WC gives the neutral point defect V_Ga in In4Ga2As5Sb [P2] (24-atom supercell, referenced to the pure elements) (remark: doubtful: it includes the strain energy of another functional's geometry) a defect formation enthalpy ΔH_f of 2.9 eV.
SevenNet-0 (machine-learned potential) predicts that the neutral point defect V_Fe (site 3 of 3) in Fe5Pt2Ni [Pbam] (32-atom supercell, referenced to the pure elements) (remark: doubtful: it relaxed to a cell whose proportions differ from the given one's by over 8%) has a defect formation enthalpy ΔH_f of 0.9 eV.